First-principles data

1. ordered CdTe0.5Se0.5 (P-4m2): WC (remark: doubtful: it includes the strain energy of another functional's geometry) energy of mixing from CdTe and CdSe in the F-43m structure 13.78 meV/atom
2. ordered CdTe0.75Se0.25 (P-43m): OFR2 energy of mixing from CdTe and CdSe in the F-43m structure 9.798 meV/atom